First-principles data

Formula	Space group	Method	Energy of formation [eV/atom]
BiIn2LaTe2S2	P2/m, monoclinic	PBEsol	-0.71
Ti-Fe compound Ti4Fe	I4/m, tetragonal	MACE-MPA-0 (machine-learned potential)	-0.14
HfGa5	Cmmm	r2SCAN	-0.13
magnesium zirconium nitride (MgZr3N)	Pm-3m, cubic	vdW-DF	-0.80